Computed values

RPBE//rev-vdW-DF2 run on reaction Ru(tmm)(CO)3(g) + SiH4(g) → RuSi(s) + 2 C2H4(g) + 3 CO(g) + H2(g), tmm: trimethylenemethane (remark: this method missed its lab check, putting depositions too far uphill) finished: reaction energy from total electronic energies = 0.99 eV, Gibbs reaction energy at 200 °C, all gases at 1 bar each = -1.91 eV, Gibbs reaction energy at 300 °C, all gases at 1 bar each = -2.48 eV, Gibbs reaction energy at 400 °C, all gases at 1 bar each = -3.05 eV
r²SCAN ΔSCF run on HfZrO4 (Pc), F on O's site next to N on O's site, polar orthorhombic phase, Hf and Zr in alternate (001) planes, charge 0, on the O site with 2 Zr at 2.04 to 2.16 Å and 1 Hf at 2.13 Å and the O site with 2 Hf at 2.12 to 2.24 Å and 2 Zr at 2.15 to 2.26 Å, atom: N with 2 Zr at 2.10 to 2.20 Å, 2 Hf at 2.12 to 2.17 Å, 1 F at 2.53 Å and 4 O at 2.60 to 2.72 Å, part of the defect (remark: such values missed their lab check) finished: N 1s core-level shift with respect to N_O in the -1 charge state = 0.25 eV, N 1s initial-state CLS vs. N_O (q = -1) = 0.24 eV, final-state component of the N 1s CLS (vs. N_O with q = -1) = 0.01 eV
PBE0-D3(BJ)//ωB97X-D3(BJ) run on the gas-phase dissociative electron attachment e⁻ + HfCl3(NC4H8) → HfCl2(NC4H8)⁻ + Cl, ligand: pyrrolidino (remark: not checked against measurements) finished: minimum energy thermochemically required for the reaction at 0 K = 4.55 eV
r²SCAN+rVV10//rev-vdW-DF2 run on *CH3NHCH2CH → *CH3NCH2CH + *H on the Ni/Si-terminated NiSi(111) facet (remark: not checked against measurements) finished: ΔE_rxn (species adsorbed separately) = -0.49 eV
transition-state theory on optB88-vdW//r²SCAN+rVV10 run on bare TiN(100) slab, reaction [C4H10O3Si]H* + MoO2Cl2 → [C4H10O3Si]MoOCl2(OH)* at a full inhibitor layer of butyltrihydroxysilane (bound by Si(nBu)(OH)3 → SiC4H11O3* + ½ H2; 5.6 per nm²), less one molecule per cell,, surface cell area 1.78 nm², p = 10 Pa (remark: not checked against measurements; from a constrained structure, not a true saddle; the rate leaves out the wait in a deeper state, so may be far too fast; the top may be a constrained point on the way into the layer; with estimated vibrations) finished: k_B T² d ln k/dT for the reaction from the adsorbed state at 400 °C = 0.75 eV, log10 k_fwd (k_fwd in s⁻¹, adsorbed reactant) at 400 °C = 9.2, log10(k_rev/s⁻¹) at 400 °C = 5.1, log10 of the one-way (forward) rate per site in s⁻¹ at 400 °C, with no reverse reaction = 1.5
a mean-field microkinetic model on optB88-vdW//rev-vdW-DF2 (worse than guessing on published processes) run on Mo thermal ALD on Mo(110) (precursor: Mo(C6H5C2H5)2, reactant: N2O), doses: 10 Pa for 2 s then 100 Pa for 10 s, with 5 s purges, PhEt: ethylbenzene (remark: this model missed its lab check; the model has no sink for the precursor's carbon, so any that stays limits growth; saturation is unsure, as dense layers rebuild the surface) finished: lowest deposition temperature within the ALD window, scanned from 50 to 400 °C = 400 °C
r²SCAN+rVV10 run on fluorinated monoclinic HfO2(-111), with 18.3 F per nm², ligand transfer F* + TiCl4 → Cl* + TiFCl3, which hands Cl to a top Hf atom (originally bonded to 5 F and 3 O), 1.31 nm² cell (remark: the ligand ends on another atom; the starting site has a lower form; the surface is metastable, as it has a lower form) finished: Cl-Hf distance in the product between the atoms that were meant to bond = 4.22 Å
PBEsol on r²SCAN geometries run on interstitial Co in a-SiN:H with 20 at.% H, q = +1, mean over supercells (remark: not checked against measurements; the glass is a bond-switching model) finished: activation barrier for moving 10 Å from the ground-state site = 1.75 eV